formula	space group	method	result
tetragonal Ca<sub>2</sub>Pt<sub>4</sub>Sn<sub>3</sub>Bi	P-4m2	r²SCAN	nearest-neighbour Pt–Sn distance 2.59 Å; nearest-neighbour Pt–Bi distance 2.75 Å; nearest-neighbour Ca–Pt distance 3.40 Å
Li2MnSiO4(CO3)	P21/m	r2SCAN+U	nearest-neighbour C–O distance 1.24 Å; nearest-neighbour Si–O distance 1.61 Å; nearest-neighbour Mn–O distance 1.85 Å; nearest-neighbour Li–O distance 1.97 Å
orthorhombic MgPdIn<sub>2</sub>	Cmcm	r²SCAN	nearest-neighbour Pd–In distance 2.75 Å; nearest-neighbour Mg–Pd distance 2.81 Å
cubic Cs<sub>2</sub>AgCrI<sub>6</sub>	Fm-3m	r2SCAN+U+rVV10	nearest-neighbour Cr–I distance 2.78 Å; nearest-neighbour Ag–I distance 2.97 Å; nearest-neighbour Cs–I distance 4.06 Å
orthorhombic Y<sub>7</sub>Ru<sub>2</sub>Se<sub>2</sub>	Imm2	r²SCAN	nearest-neighbour Y–Ru distance 2.79 Å; nearest-neighbour Y–Se distance 2.98 Å
Ba6RhAu2Zn	R3	r²SCAN	nearest-neighbour Au–Zn distance 2.61 Å; nearest-neighbour Rh–Au distance 3.01 Å; nearest-neighbour Ba–Rh distance 3.02 Å
CaCrP4O12	C2/c	r2SCAN+U	nearest-neighbour P–O distance 1.47 Å; nearest-neighbour Cr–O distance 2.02 Å; nearest-neighbour Ca–O distance 2.24 Å
cubic ScAg<sub>2</sub>Zn	F-43m	r²SCAN	minimum Ag–Ag interatomic distance 2.83 Å; nearest-neighbour Sc–Zn distance 2.83 Å
hexagonal HfFeP	P-62m	r²SCAN	nearest-neighbour Fe–P distance 2.38 Å; nearest-neighbour Hf–P distance 2.62 Å
orthorhombic Ba<sub>6</sub>InGa<sub>2</sub>	Immm	r²SCAN	minimum Ga–Ga interatomic distance 2.46 Å; nearest-neighbour Ba–Ga distance 3.45 Å; nearest-neighbour Ba–In distance 3.71 Å
hexagonal ScZrB<sub>4</sub>	P6/mmm	r²SCAN	minimum B–B interatomic distance 1.82 Å; nearest-neighbour Sc–B distance 2.53 Å; nearest-neighbour Zr–B distance 2.55 Å
orthorhombic TiRh<sub>2</sub>Al<sub>8</sub>	Immm	r²SCAN	nearest-neighbour Rh–Al distance 2.55 Å; nearest-neighbour Ti–Al distance 2.66 Å; minimum Al–Al interatomic distance 2.69 Å